When a neutral vacancy on the Cs sublattice in CsFe₂S₃ (C2/m) (relative to the pure elements, supercell of 24 atoms) is calculated with r2SCAN meta-GGA (remark: doubtful: it includes the strain energy of another functional's geometry), the formation enthalpy is 3.8 eV.
When neutral Ir on the Zr site in ZrTaIr₆ (P4/mmm) (relative to the pure elements, supercell of 32 atoms) is calculated with r2SCAN meta-GGA, the formation enthalpy is 4.3 eV.
When a neutral vacancy on the Ge sublattice (next to 2 Ge and 2 Si) in Ge₂Si₃ (I4̄m2) (Si-rich environment, 50 atoms per supercell) is calculated with HSE06 hybrid DFT (remark: doubtful: it includes the strain energy of another functional's geometry), the formation enthalpy is 3.7 eV.
We ran DFT (PBEsol) on a neutral native In interstitial in InCoTiSe₃ (P2₁/m) (relative to the pure elements, supercell of 36 atoms) and found that its formation enthalpy is 0.5 eV.
When a neutral Al vacancy (site 2 of 5) in InAl7N8 (Cm) (32-atom cell, from the pure elements) is calculated with r2SCAN+rVV10 (remark: doubtful: it includes the strain energy of another functional's geometry), the formation enthalpy is 9.1 eV.
When a neutral Sc vacancy (13-fold site) in Sc3PtC (Imma) (30-atom cell, from the pure elements) is calculated with DFT (PBEsol) (remark: doubtful: a label or description may not fit the structure that was computed), the formation enthalpy is 3.6 eV.
We ran DFT-LDA on a neutral Cs vacancy (7-fold site) in Cs2AgCl (Cmcm) (40-atom cell, from the pure elements) (remark: doubtful: it includes the strain energy of another functional's geometry) and found that its formation enthalpy is 1.7 eV.
When a neutral vacancy on the La sublattice in CaMg₂LaAg₄ (R3̄m) (relative to the pure elements, supercell of 32 atoms) is calculated with r2SCAN+D3(BJ)+SOC (remark: doubtful: it includes the strain energy of another functional's geometry), the formation enthalpy is 1.8 eV.